{"compound": "orthorhombic Y2Sc6Sb7As", "space_group": "Imm2", "method": "SevenNet-l3i5 (machine-learned potential)", "transverse speed of sound in a polycrystal [km/s]": 2.165, "elastic Debye temperature [K]": 243.3}
{"compound": "monoclinic Ga4Al2N3P3", "space_group": "P2", "method": "HSE", "computed widest gap near the Fermi level [eV]": 0.264, "computed gap between filled and empty levels [eV]": 0.264}
{"compound": "SrBi2O4", "space_group": "R-3m", "method": "rev-vdW-DF2", "electron effective mass [m_e]": 3.36}
{"compound": "monoclinic Hf3Co4Ge2Si2", "space_group": "C2/m", "system": "Sc replacing Hf (6-fold site), 1 out of 9", "method": "HSE", "density of states within about 0.4 eV of the Fermi level [states/eV per atom]": 0.358}